Computed values

[r²SCAN] SrRhH5 [Pbcm]: Bader partial charge averaged over Sr sites = 1.57 e, Bader partial charge averaged over Rh sites = 0.19 e, Bader partial charge averaged over H sites = -0.35 e
[r2SCAN+rVV10] Y2AtBr2 [C2/m]: mean Y Bader volume = 23.8 Å^3, mean At Bader volume = 45.6 Å^3, mean Br Bader volume = 34.5 Å^3